PET-OMat-S (machine-learned potential) run on cubic Cs2NaAlF6 (Fm-3m), +2% biaxial strain in the (001) plane finished: lowest optical phonon at the zone centre (negative if imaginary) = 74.93 cm⁻¹
Stillinger-Weber (force field) run on Cd2HgS2Te (P3m1) finished: bulk modulus = 54 GPa
rev-vdW-DF2 run on Ag2CdTiS2Te2 (Fmm2) finished: lowest optical phonon at the zone centre (negative if imaginary) = 24.64 cm⁻¹
r2SCAN run on Ga3AlN2P2 (Cmm2) finished: volume = 15.3 Å³/atom